1. gaseous WCl5(SMe)⁻, doublet, anion of: pentachloro(methanethiolato)tungsten: ωB97X-D3(BJ) stockholder (Hirshfeld) charge on W 0.41 e, lowest Hirshfeld (stockholder) charge at any one chlorine centre -0.31 e, maximum Cl partial atomic charge (Hirshfeld) -0.23 e, Hirshfeld charge on the methanethiolato ligand -0.17 e, Hirshfeld spin population on the W atom 0.79, lowest Hirshfeld spin population (N$_α$ − N$_β$) on one Cl atom 0.03
2. gaseous WCp2H2⁺, doublet, cation of: bis(cyclopentadienyl)dihydridotungsten: ωB97X-D3(BJ) stockholder (Hirshfeld) charge on W 0.37 e, Hirshfeld charge per Cp ligand 0.36 e, Hirshfeld partial charge of each terminal H ligand at the W center -0.04 e, Hirshfeld spin population on the W atom 0.80, Hirshfeld spin population on each cyclopentadienyl ligand 0.09, spin population (Hirshfeld) of each terminal hydrogen attached to the central tungsten 0.01
3. gaseous WI3⁺, triplet, cation of: tungsten triiodide: ωB97X-D3(BJ) (remark: a ground state's spin is unsure) stockholder (Hirshfeld) charge on W 0.40 e, lowest Hirshfeld (stockholder) charge at any one iodine centre 0.16 e, maximum I partial atomic charge (Hirshfeld) 0.22 e, Hirshfeld spin population on the W atom 1.84, lowest Hirshfeld spin population (N$_α$ − N$_β$) on one I atom 0.01, highest I Hirshfeld spin population 0.16
4. gaseous WO(NMe2), name: (dimethylamido)oxotungsten: ωB97X-D3(BJ) stockholder (Hirshfeld) charge on W 0.43 e, stockholder (Hirshfeld) charge on O -0.38 e, NMe₂ fragment Hirshfeld charge -0.05 e, Hirshfeld spin population on the W atom 2.87, Hirshfeld spin population on the O atom 0.03, Hirshfeld spin population of the NMe2 group 0.10